{"compound": "bare Mo(110) vs. amorphous Si3N4 (4.3 nm⁻² NH2, 4.3 nm⁻² NH)", "system": "initial uptake of Mo(CO)6 after the inhibitor ethanol (100 Pa; a layer with a one-molecule gap in each cell wherever it stays), precursor pressure at the surface 10 Pa", "method": "transition-state theory on optB88-vdW//r2SCAN+rVV10 (no better than guessing on published processes)", "remark": "r2SCAN+rVV10 missed its lab check on sticking probabilities; first steps on ideal surfaces, not a film's selectivity; one patch of a glass that a learned potential made; the slab has a lower form; this approach missed its lab check on selectivity; uptake on Mo(110) is rough; uptake on Si3N4 is rough", "log10 of the uptake rate on Mo(110) over that on Si3N4 (150 °C)": 10.4, "log10 of the uptake rate on Mo(110) over that on Si3N4 (250 °C)": 9.2, "log10 of the uptake rate on Mo(110) over that on Si3N4 (350 °C)": 8.4}